Simulation summary

## Ca2Pd2Bi (Fdd2)
DFT-r2SCAN results
spectral bandwidth of optical hyperbolicity: 0.00 eV
chroma: 9
CIE L*: 76
redness (a*): -2
CIE 1976 colour parameter b*: 9
lowest plasma energy ħω_p over all polarisations: 2.40 eV

## Al2 Ca4 O11 Si2 (C2)
DFT-HSE06 results
theoretical minimum direct band gap: 6.57 eV

## Sb3 Se3 Te1 (I-43m)
r²SCAN+rVV10 results
theoretical band gap Eg: 0.0 eV

## ordered ZrSe1.5S1.5 (Pm)
DD-r²SCANH with spin-orbit coupling results
excess of the smallest direct bandgap over the fundamental bandgap at the DD-r2SCANH level: 0.26 eV

## ordered CuInSe0.5S1.5 (C2)
r²SCAN+rVV10 results
formation energy from the elements: -0.6 eV atom⁻¹

## Cu4 Ge4 Sr3 (Immm)
DFT-r2SCAN results
density: 5.84 g/cm³
energy above the convex hull of competing phases: 30 meV per atom
cohesive energy: 3.75 eV atom⁻¹
N(EF): 0.40 per eV per atom

## stannite-type CuZn2GaS4
r²SCANh results
theoretical minimum direct band gap: 2.51 eV
theoretical electronic band gap Eg with SOC included: 2.50 eV
density: 4.27 g/cm³
energy above the convex hull of competing phases: 2 meV per atom

## two-layer pseudowollastonite (CaSiO3), (11-1) facet
DFT-r2SCAN results
surface energy: 0.9 J m-2

## Cu6GeWS8 (F-43m)
DFT-r2SCAN results
compression modulus: 67 GPa

## D019 Fe3Sn (P63/mmc)
DFT-r2SCAN results
ratio of the second-largest to the largest principal plasma energy: 0.88
solar absorptance of a flat surface: 40 %
−Re(ε)/Im(ε) at a wavelength of 1064 nm: 0.78
reflectance (1064 nm): 72 %
absolute reflectance anisotropy between polarizations at 1064 nm: 4 points

## rhombohedral Y2Fe17
DFT-r2SCAN results
shear modulus μ: 73 GPa
modulus of elasticity in tension: 187 GPa

## Ba3 Ir2 O9 (R-3c)
DFT-r2SCAN results
remark: without scattering by spins
aa component of the lattice thermal conductivity tensor at 300 K (BTE with r2SCAN force constants): 2.03 W m⁻¹ K⁻¹
component of the lattice thermal conductivity tensor along b at 300 K (DFT-r2SCAN, BTE): 2.03 W m⁻¹ K⁻¹
lattice thermal conductivity along the c axis at 300 K (BTE, r2SCAN): 1.96 W m⁻¹ K⁻¹
isotropic average of the lattice thermal conductivity tensor at 300 K without isotopic disorder (phonon Boltzmann equation, r2SCAN meta-GGA): 2.02 W m⁻¹ K⁻¹
lattice thermal conductivity along the most conductive direction at 300 K (BTE, r2SCAN): 2.03 W m⁻¹ K⁻¹